Calculated properties

1. Hg4Te3Se (P-43m): PBEsol K0 44 GPa
2. Al2GaP2As (Imm2), (010) slab, 11.7 Å film: HSE06@PBE calculated Eg 1.69 eV